Simulation summary

HSEsol run on Ti3ZrO8 (P2), at 15 GPa finished: theoretical smallest direct gap = 4.112 eV
DFT-LDA run on 3C-silicon carbide finished: formation energy = -0.28 eV/atom [measured: formation enthalpy = -65.3 kJ/mol (β, cubic, 298 K)]
GGA-PBEsol run on cubic perovskite strontium molybdate(IV) finished: lattice constant a = 3.950 Å, density = 6.241 g/cm³, mean distance to the nearest neighbour = 2.138 Å [measured: a = 3.976 Å (cubic perovskite), density = 6.12 g/cm³ (perovskite, from unit-cell volume)]
DFT-LDA run on TaTiGe4 (F222), +1% biaxial strain in the (100) plane finished: density of states within about 0.2 eV of the Fermi level = 0.362 states/eV per atom
GGA-PBEsol run on NiFeP2Br2 (Pm) finished: lattice constant a = 5.288 Å, lattice constant b = 3.383 Å, lattice constant c = 5.610 Å, density = 5.573 g/cm³, mean distance to the nearest neighbour = 2.253 Å, β of the conventional cell = 93.36 °
PET-OMAD-S (machine-learned potential) run on AuAg2Cd (Fm-3m) (remark: without LO-TO splitting) finished: highest zone-center phonon = 150 cm-1
PET-OMat-S+D3(BJ) (machine-learned potential) run on AgNaCl2 (R3m) finished: elastic constant C11 = 32.65 GPa, elastic constant C12 = 29.74 GPa, elastic constant C13 = 21.20 GPa, elastic constant C33 = 25.58 GPa, elastic constant C44 = 0.79 GPa
AM05 run on TiKSe2 (R3m), -4.5% biaxial strain in the (0001) plane finished: density of states within about 0.2 eV of the Fermi level = 0.585 states/eV per atom, mean Fermi velocity = 3.265 10⁵ m/s, largest spin moment on one atom = 0.000 μB
GGA-PBE run on Y2Pt2AsSb (R3m) (remark: doubtful) finished: shear modulus (Hill average) = 36.31 GPa, Young's modulus (Hill average) = 97.14 GPa, elastic constant C11 = 149.4 GPa, elastic constant C12 = 78.40 GPa, elastic constant C13 = 70.45 GPa, elastic constant C33 = 159.6 GPa
PET-MAD-S 1.6+D3(BJ) (machine-learned potential) run on Al2Ga2InSb5 (Cm) finished: lowest optical phonon at the zone centre (negative if imaginary) = 41.85 cm⁻¹
GGA-PBEsol run on HgF2 (Fm-3m), on the lattice of CdF2 finished: shear modulus (Hill average) = 31.41 GPa, Young's modulus (Hill average) = 88.18 GPa, elastic constant C11 = 200.7 GPa, elastic constant C12 = 128.9 GPa, elastic constant C44 = 28.75 GPa
r2SCAN meta-GGA run on Ti2LaLiO6 (I-42m), at 6 GPa (remark: doubtful) finished: hole mass (harmonic mean over directions) = 2.489 m_e